{"compound": "pristine monoclinic HfO2(-111)", "system": "reacted SiBr4 (split into Br3Si (on Hf and O) and Br (on Hf)), θ = 0.76 nm⁻²", "method": "r2SCAN on r2SCAN+rVV10 geometries", "remark": "other products may be lower", "shift of the vacuum level by the adsorbate (relative to the adsorbate-free surface) [eV]": 0.01}